DFT results

Q: What does r²SCAN give for Ba2TiSnO6 in Fm-3m?
A: The Ba-site V_zz is 0.00 ×10²¹ V/m², the Ti-site V_zz is 0.00 ×10²¹ V/m², the Sn-site V_zz is 0.00 ×10²¹ V/m², the O-site V_zz is 6.96 ×10²¹ V/m², the asymmetry parameter η of the O EFG tensor is 0.00 and the magnitude of C_Q(O) is 4.31 MHz.

Q: What does r2SCAN+U+rVV10 give for K3Mn2I8 in R-3m?
A: The occupation n_3p per K atom is 6.0, the mean energy of the filled potassium 3p states measured from the Fermi level is -13.45 eV, the occupation n_3d per Mn atom is 5.3, the mean energy of the filled manganese 3d states measured from the Fermi level is -3.71 eV, the occupation n_5p per I atom is 5.6 and the mean energy of the filled iodine 5p states measured from the Fermi level is -1.49 eV.